Computed values

Q: What does SevenNet-l3i5+D3(BJ) (machine-learned potential) give for BaSr2Nb2O8 [R3m]?
A: The frequency of the highest optical mode at Γ in the computed cell is 880.5 cm-1.

Q: What does r²SCAN give for monoclinic AlCuSTe [Cc, monoclinic]?
A: The harmonic average of the effective mass of holes over crystal directions is 0.434 m_e, the arithmetic mean of the Voigt and Reuss shear moduli is 32.25 GPa, the Hill Young's modulus EH is 83.80 GPa, the Poisson's ratio from the Hill-averaged bulk and shear moduli is 0.299, the polycrystalline longitudinal elastic wave velocity vl is 4.930 km/s and the transverse wave speed cT in a polycrystalline solid is 2.640 km/s.

Q: What does MACE-MPA-0 (machine-learned potential) give for BaAl2Ga2O7 [P63/m]?
A: The arithmetic mean of the Voigt and Reuss shear moduli is 67.02 GPa, the Hill Young's modulus EH is 173.2 GPa, the elastic stiffness constant C11 is 219.4 GPa, the elastic stiffness constant C12 is 110.0 GPa, the elastic stiffness constant C13 is 77.31 GPa and the elastic stiffness constant C33 is 287.1 GPa.

Q: What does r2SCAN+D3(BJ)+SOC give for the (001) surface plane of tetragonal SnGe2 [I4_1/amd, tetragonal] (film thickness: 18.0 Å, termination: H)?
A: The valence band maximum below the vacuum level is 4.36 eV.